Co dissolved interstitially in low-k organosilicate glass (SiCOH) with two CH3 groups for every three Si, charge state +1, E_F at midgap, averaged over the lowest-energy site of each cell; r²SCAN (remark: not checked against measurements; the glass is a bond-switching model); formation energy with μ_Co = E(bulk Co) 2.74 eV; solution energy referenced to the isolated Co atom -1.89 eV